DFT results

crystal  symmetry  case  functional  remark  result
D022 Al3V  -  +3.6% equibiaxial strain in (001)  DFT (PBEsol)  -  lowest optical phonon frequency at Γ (imaginary shown as negative) 207.6 cm⁻¹
Sb2SiO5  Cmc2_1, #36  -  SevenNet-l3i5 (machine-learned potential)  -  lowest optical phonon frequency at Γ (imaginary shown as negative) -32.54 cm⁻¹
Ti2TaCu6Pt3  Pmm2  -  EAM (force field)  doubtful: it relaxed to a cell whose proportions differ from the given one's by over 8%  lowest optical phonon frequency at Γ (imaginary shown as negative) 61.99 cm⁻¹
zinc-blende SiC  -  +3% equibiaxial strain in (001)  non-SCC DFTB (tight binding)  -  lowest optical phonon frequency at Γ (imaginary shown as negative) 560.0 cm⁻¹
wurtzite GaAs  P6_3mc, #186  -1.5% equibiaxial strain in (0001)  GFN1-xTB (tight binding)  -  lowest optical phonon frequency at Γ (imaginary shown as negative) 45.73 cm⁻¹
Bi2S3  -  two-dimensional structure  CHGNet 0.3.0 (machine-learned potential)  -  lowest optical phonon frequency at Γ (imaginary shown as negative) 23.96 cm⁻¹
NiMgO2  C2/m, #12  -  DFT (PBE)  doubtful  lowest optical phonon frequency at Γ (imaginary shown as negative) 167.6 cm⁻¹
CdGeO2  P4mm, #99  -  rev-vdW-DF2  -  lowest optical phonon frequency at Γ (imaginary shown as negative) 77.72 cm⁻¹
SiIrGe  P6_3/mmc, #194  -  PET-MAD-S 1.6 (machine-learned potential)  -  lowest optical phonon frequency at Γ (imaginary shown as negative) -141.7 cm⁻¹
SnBaNa2O4  P-6m2, #187  -  MACE-MPA-0 (machine-learned potential)  -  lowest optical phonon frequency at Γ (imaginary shown as negative) 38.02 cm⁻¹
zinc-blende InSb  F-43m, #216  biaxially strained by +2% in the (111) plane, cell otherwise fixed  PET-OMat-S (machine-learned potential)  -  lowest optical phonon frequency at Γ (imaginary shown as negative) 152.3 cm⁻¹
ordered CsI0.5Br0.5  Fm-3m, #225  -1.6% equibiaxial strain in (001)  SevenNet-0 (machine-learned potential)  -  lowest optical phonon frequency at Γ (imaginary shown as negative) 36.52 cm⁻¹
hcp Cu  -  biaxially strained by +2% in the (0001) plane, cell otherwise fixed  GFN1-xTB (tight binding)  -  lowest optical phonon frequency at Γ (imaginary shown as negative) 62.42 cm⁻¹
Cu3PTe4  I-42m  -  MACE-MPA-0 (machine-learned potential)  -  lowest optical phonon frequency at Γ (imaginary shown as negative) 54.53 cm⁻¹
ordered Sc0.5Al0.5N  P4/mmm, #123  same cell size and shape as ScGaN2  DFT (PBE)  -  lowest optical phonon frequency at Γ (imaginary shown as negative) -117.4 cm⁻¹
Mg3PAs  Pmm2, #25  +1% equibiaxial strain in (001)  DFT (PBEsol)  -  lowest optical phonon frequency at Γ (imaginary shown as negative) 104.4 cm⁻¹
ordered Ge0.25Si0.75  P2/m, #10  +0.8% equibiaxial strain in (001)  DFT (r2SCAN)  -  lowest optical phonon frequency at Γ (imaginary shown as negative) 84.46 cm⁻¹
ZnPb3S4  R-3m, #166  -  MACE-MPA-0 (machine-learned potential)  -  lowest optical phonon frequency at Γ (imaginary shown as negative) -48.94 cm⁻¹
ordered AlP0.5Sb0.5  R3m, #160  -  RPBE  -  lowest optical phonon frequency at Γ (imaginary shown as negative) 77.08 cm⁻¹
In4As3P  P-43m  -  PBE+D3(BJ)  -  lowest optical phonon frequency at Γ (imaginary shown as negative) 40.48 cm⁻¹
Zn2NiSc  Fm-3m, #225  -  DFT (PBEsol)  -  lowest optical phonon frequency at Γ (imaginary shown as negative) 145.9 cm⁻¹
Ga3AlP4  Amm2  -1.5% biaxial strain in the (001) plane  DFT (PBEsol)  -  lowest optical phonon frequency at Γ (imaginary shown as negative) 71.31 cm⁻¹; orientationally averaged electronic relative permittivity ε_r,∞ 9.975; mean long-wavelength refractive index 3.158
Cd6HgSeTe6  Cm  -  PET-OMAD-S (machine-learned potential)  -  lowest optical phonon frequency at Γ (imaginary shown as negative) 20.64 cm⁻¹
VO2  Fm-3m  -  PET-OMat-S (machine-learned potential)  -  lowest optical phonon frequency at Γ (imaginary shown as negative) 343.7 cm⁻¹